A nanosheet of monoclinic PbSnSSe (space group Pm) (thickness of 2 layers) was studied in r²SCAN (remark: doubtful), where its electron affinity equals 5.03 eV.
Al4SnSiSe2 (space group I-4) was studied in PET-OMAD-S+D3(BJ) (machine-learned potential), where its volume equals 24.2 A^3/atom.
Within HISS, the monoclinic Fe4ZnGa (110) surface (space group C2/m) (7.0 Å slab) is found to have a vacuum work function of 4.67 eV.
Within PBEsol, CdHgGeTe4 (space group C2) is found to have an average electron effective mass of 0.10 mₑ.
monoclinic ordered SbSe1.5S0.5 (space group Cm) was studied in rVV10, where its directional harmonic mean hole mass ⟨1/m_h*⟩⁻¹ equals 0.269 mₑ and its energy of mixing ΔE_mix (reference states: SbSe2 and SbS2, both in space group C2/m) equals -0.524 meV per atom.
Within PBEsol, monoclinic Ni5As (space group C2/m) is found to have a lowest q = 0 optical phonon frequency ν_opt (minus sign if imaginary) of 85.56 cm^-1.
Within r²SCAN+rVV10, the (10-11) surface of Ir4Ni (space group R-3m) (9.3 Å film) is found to have a surface energy of 3.44 J/m^2.
orthorhombic ordered Mg0.5Cd0.5S0.5Se0.5 (space group Pmc21) was studied in mTASK, where its calculated bandgap energy equals 3.89 eV.
An Au dopant on a Hg site (AuHg) in hexagonal Hg3AsS4Br (space group P63mc) (on 1 of 12 sublattice sites) was studied in r²SCAN+D4 (remark: doubtful), where its substitution energy E_sub equals 1.45 eV.
An Al dopant on an In site (AlIn) in cubic In3Se4 (space group P-43m) (Al doping level: 8.33%) was studied in mBEEF (remark: doubtful), where its electronic DOS in a window of about ±0.4 eV centered on the Fermi energy equals 0.358 states/eV per atom.
Within rVV10, a sheet of ZnPS3 (space group P-1) (1 layer) is found to have a cleavage energy of 0.32 J/m^2.
Within LDA, the monoclinic Ag2CdGeSe3Te (010) surface (space group Cm) (4.2 Å slab) (remark: doubtful: it includes the strain energy of another functional's geometry) is found to have a surface energy of 0.52 J/m^2.
A Ga dopant on a Si site (GaSi) in tetragonal YMn2Si2 (space group I4/mmm) (Ga doping level: 5.56%) was studied in r²SCAN, where its electronic DOS in a window of about ±0.4 eV centered on the Fermi energy equals 0.493 states/eV per atom, its degree of spin polarisation around E_F equals -28.43 %, its net magnetic moment of the simulation cell (spin only) equals 37.26 μB and its largest atomic spin magnetic moment equals 2.407 μB.
the tetragonal B2CS (110) surface (space group I-42d) (7.3 Å slab) was studied in HSE06, where its electron affinity equals 4.03 eV.
the trigonal MgLaPd2Ge2 (10-10) surface (space group P-3m1) (11.2 Å slab) was studied in PBEsol, where its calculated bandgap energy equals 0.00 eV.
Within optPBE-vdW, tetragonal FeCo2Pt (space group P4mm) is found to have an electronic DOS in a window of about ±0.4 eV centered on the Fermi energy of 1.062 states/eV per atom, a degree of spin polarisation around E_F of -46.90 % and a largest atomic spin magnetic moment of 2.648 μB.